First-principles data

compound & space group & case & method & remark & result \\
\hline
rhombohedral Sb & R-3m & +1% biaxial strain in the (0001) plane & optB88-vdW & - & energy relative to the unstrained cell 1.791 meV/atom; mean in-plane stress, positive in tension 0.879 GPa \\
cadmium metaarsenate (CdAs2O6) & No. 162 & +2.25% uniaxial strain along [0001], other dimensions held & PET-OMAD-S (machine-learned potential) & - & energy relative to the unstrained cell 2.681 meV/atom; uniaxial stress, positive in tension 3.322 GPa \\
zinc-blende ZnSe & - & -2.4% uniaxial strain along [001], other dimensions held & r²SCAN & - & energy relative to the unstrained cell 3.631 meV/atom; uniaxial stress, positive in tension -2.224 GPa \\
wurtzite gallium nitride & - & -1.5% biaxial strain in the (0001) plane & GFN1-xTB (tight binding) & - & energy relative to the unstrained cell 4.026 meV/atom; mean in-plane stress, positive in tension -3.369 GPa \\
antifluorite beryllium carbide & - & +1.5% biaxial strain in the (001) plane & PET-OMat-S (machine-learned potential) & - & energy relative to the unstrained cell 5.444 meV/atom; mean in-plane stress, positive in tension 8.299 GPa \\
zinc-blende ZnS & No. 216 & +1% biaxial strain in the (001) plane & Stillinger-Weber (force field) & - & energy relative to the unstrained cell 1.011 meV/atom; mean in-plane stress, positive in tension 0.811 GPa \\
AgCd & No. 221 & +2.4% uniaxial strain along [111] & DFT-LDA & doubtful & energy relative to the unstrained cell 4.503 meV/atom \\
GaAl2P2Sb & No. 156 & +3% uniaxial strain along [0001], other dimensions held & DFT-LDA & - & energy relative to the unstrained cell 9.215 meV/atom; uniaxial stress, positive in tension 4.303 GPa \\